{"formula": "single-silanol-terminated (101) surface of α-cristobalite SiO₂ with a hydroxyl density of 4.9 nm⁻²", "case": "etch step (*O)3Sn(OH) + HCl(g) → (*O)3SnCl + H2O(g) (HCl replacing OH; Sn in place of the reacting Si atom), simulation box with 1.63 nm² in-plane area", "xc": "RPBE//r2SCAN+rVV10", "remark": "r2SCAN+rVV10 missed its lab check on barriers; a higher saddle may lie on the way; the saddle covers only a later part of the step; the saddle covers only part of the step", "backward activation energy E_a,b (adsorbed products as reference) [eV]": 0.28}
{"formula": "low-density a-InGaZnO₄ (ρ = 5.53 g/cm³)", "case": "Zn atom (bonded to 4 O at 1.84 to 2.12 Å), non-defective cell, melt-quench realization 3", "xc": "r2SCAN with semicore states", "remark": "such values missed their lab check; a learned potential made the glass", "⁶⁷Zn NQCC (C_Q) [MHz]": -30.9}
{"formula": "H-transfer step from adsorbed CH₃NH to the Ru(0001) surface, CH₃NH* → CH₃N* + H*", "xc": "rev-vdW-DF2", "remark": "not checked against measurements", "reaction energy with each species adsorbed separately [eV]": -0.87}